Simulation summary

When O at the Σ7 (21-30)[0001] symmetric tilt grain boundary in hcp Ru (one solute atom per 0.61 nm²) is calculated with r²SCAN (remark: this method missed its lab check), the minimum segregation energy over all sites, relative to an interstitial site in bulk Ru (negative if bound) is -2.05 eV.